Calculated properties

ligand-transfer intermediate in the gas-phase reaction ZrF₄ + SiH₂Cl₂ → ZrHF₃ + SiHCl₂F, spin multiplicity 1, containing both the breaking and the forming bonds | PBE0-D3(BJ)//ωB97X-D3(BJ) (remark: not checked against measurements) | enthalpy at 298 K with respect to the infinitely separated reactants 66.1 kJ/mol
reactant-side complex (gas-phase ligand exchange, WHBr₄ + AlH₃ → WH₂Br₃ + AlH₂Br), 2S+1 = 2 | PBE0-D3(BJ)//ωB97X-D3(BJ) (remark: not checked against measurements; strong spin-orbit coupling is left out) | enthalpy at 298 K with respect to the infinitely separated reactants -117.4 kJ/mol
the reactant complex of the gas-phase abstraction Al(N(CH3)2)3 + F → Al(CH3NCH2)(N(CH3)2)2 + HF, doublet | r2SCAN-D4//ωB97X-D3(BJ) (remark: not checked against measurements) | enthalpy at 298 K with respect to the infinitely separated reactants -461.5 kJ/mol
intermediate of the gas-phase ligand exchange Ni(CH2CHCH2)Cp + BCl3 → NiCpCl + BCl2CH2CHCH2, spin multiplicity 1, containing both the breaking and the forming bonds | PBE0-D3(BJ)//ωB97X-D3(BJ) (remark: not checked against measurements) | enthalpy at 298 K with respect to the infinitely separated reactants -68.9 kJ/mol